DFT results

An F atom (in F5W; bonded to W; F-W 1.89 Å) of the adsorbed product of the step O-H* + WF6 → O-WF5* + HF on (111) facet of In2O3 in the bixbyite structure, hydroxylated to 3.4 bridging OH per nm² (coverage 0.56 per nm²) was studied in r²SCAN ΔSCF on r²SCAN+rVV10 geometries (remark: not checked against measurements; the product may have lower forms), where its initial-state part of the F 1s shift (relative to F bonded to W in gaseous WF6) equals -2.64 eV. Within r²SCAN ΔSCF on r²SCAN+rVV10 geometries, an F atom (in ClF2; bonded to Cl; F-Cl 1.64 Å) of reacted ClF3 (split into ClF2 (on O) and F (on Ti)) on clean anatase TiO2(101) (coverage 0.86 per nm²) (remark: not checked against measurements; other products may be lower) is found to have an initial-state part of the F 1s shift (relative to F bonded to Cl in gaseous ClF3, a mean over 3 such atoms) of 1.03 eV. Within r²SCAN ΔSCF on r²SCAN+rVV10 geometries, an F atom (bonded to Mo; accepting an H bond from O) of intact adsorbed MoF6 on hydroxyl-terminated monoclinic HfO2 (-111) (terminal OH: 2.3 nm⁻², bridging OH: 2.3 nm⁻², H2O: 2.3 nm⁻²) (coverage 0.76 per nm²) (remark: not checked against measurements; a bond of the surface opens) is found to have an initial-state part of the F 1s shift (relative to F bonded to Mo in gaseous MoF6) of -1.38 eV. An F atom (in ClF2; bonded to Cl, and to In of the surface) of reacted ClF3 (split into ClF2 (on In and O) and F (on Zn)) on bare, unpassivated amorphous InGaZnO4 (coverage 0.86 per nm²) was studied in r²SCAN ΔSCF on r²SCAN+rVV10 geometries (remark: not checked against measurements; one small patch, and a learned potential made the glass; other products may be lower), where its initial-state part of the F 1s shift (relative to F bonded to Cl in gaseous ClF3, a mean over 3 such atoms) equals -0.40 eV. Within r²SCAN ΔSCF on r²SCAN+rVV10 geometries, an F atom (in ClF, which has no bond to the surface; bonded to Cl) of reacted ClF3 (split into ClF2 (on La) and F (on La)) on hydroxylated hexagonal La2O3(0001) (10.0 OH/nm²) (coverage 0.83 per nm²) (remark: not checked against measurements; one of several forms of this termination; the surface is metastable, as it has a lower form; other products may be lower) is found to have an initial-state part of the F 1s shift (relative to F bonded to Cl in gaseous ClF3, a mean over 3 such atoms) of -2.86 eV.